| crystal | symmetry | case | method | remark | result |
|---|---|---|---|---|---|
| Ga substituting for one Ni atom at a depth of 1.4 Å in Al-terminated NiAl(100) | - | - | r2SCAN+rVV10 on rescaled rev-vdW-DF2 geometries | the same calculation in rev-vdW-DF2 missed its lab check on pure metals; run without spin, though it may be magnetic; metastable, as the impurity lies over 1 eV lower away from the site; reference state: run without spin, though it may be magnetic | E_seg (vs. equivalent site 4.3 Å deep, negative when this site is preferred) -0.06 eV |
| monoclinic HfO2 | P21/c | N on O's site next to a vacancy of O, on the O site with 4 Hf neighbours at a mean 2.20 Å and the O site with 3 Hf neighbours at a mean 2.08 Å, net spin 1 μB at charge +2 and 0 μB at charge +1, in a metastable form at charge +2 | DD-r2SCAN | one charge is never the lowest (negative U); the host also self-traps holes; such values missed their lab check | vertical emission energy for radiative hole capture at charge state +1 0.13 eV; vertical valence-band-to-defect transition energy, initial charge +2 2.67 eV |
| anatase TiO₂(001) fluorinated with 4.7 terminal F nm⁻², plus 4.7 HF nm⁻² adsorbed | - | lateral cell area of 1.28 nm² | r2SCAN+rVV10 | a rebuilt layer, which a real surface needn't reach | ⟨q_Bader⟩ before modification, lifted surface O bonded to 3 added H -1.08 e; mean Bader charge after the modification, lifted surface O bonded to 3 H of the added atoms -1.23 e |
| AlN(101̄0) passivated with one NH₂ group on every outermost Al and one H atom on every outermost N | - | band of the Al-N stretch of NH2 bonded to Al (mixed with the rock of NH2 bonded to Al; motion of the slab's own bonds; 5 modes per cell) at the reacting site after the step N-H* + MoO2Cl2 → N-MoO2Cl* + HCl, lateral cell size 0.9 nm² | rev-vdW-DF2 | the product may have lower forms | intensity-weighted band center in the harmonic approximation 726 cm-1 |
| Mo₃Si (trimolybdenum silicide) | Pm3̄n | interstitial sulfur (Sᵢ), additional low-energy S_i geometry, neighbours Si ×1 and Mo ×4, nearest pristine-lattice Si site at 1.33 Å | r²SCAN | rough, from a coarse k-mesh | defect relaxation volume 19.7 Å³ |
| substitutional Cu on Si sites at the (114)[11̄0] symmetric tilt grain boundary of C11b-MoSi₂ | - | solute swapped for a Si atom 0.2 Å from the plane of the boundary, one per 0.81 nm² of boundary area | r²SCAN | not checked against measurements | E_seg relative to a substitutional site in bulk MoSi₂ (negative if bound) -1.32 eV |
| amorphous SiO2 with 4.1 OH per nm² | - | band of the symmetric N-C stretch of CH3 bonded to N (2 modes per cell) at the reacting site before the step O-H* + O-Hf(C5H5)(NMe2)2* → (O)2Hf(C5H5)(NMe2)* + HNMe2 (earlier: HfCp(NMe2)3 binds at O-H and loses NMe2 as HNMe2), 1.5 nm² cell | rev-vdW-DF2 | such values missed their lab check in r2SCAN+rVV10; one small patch, and a learned potential made the glass | intensity-weighted band center in the harmonic approximation 918 cm-1 |
| Al(CH₃)₃* → Al(CH₃)₂* + CH₃* on CH₃-precovered (7.9 nm⁻²) Al/Rh-terminated RhAl(110) | - | simulation cell of 1.01 nm² in the surface plane | optB88-vdW//rev-vdW-DF2 | the same calculation in rev-vdW-DF2 missed its lab check on clean surfaces' barriers; the barrier may be too high, as the path starts above the reactants' lowest state | E_a of the reverse step, with the products adsorbed apart as the reference 0.37 eV; saddle-point energy with respect to the gaseous reactant 1.18 eV |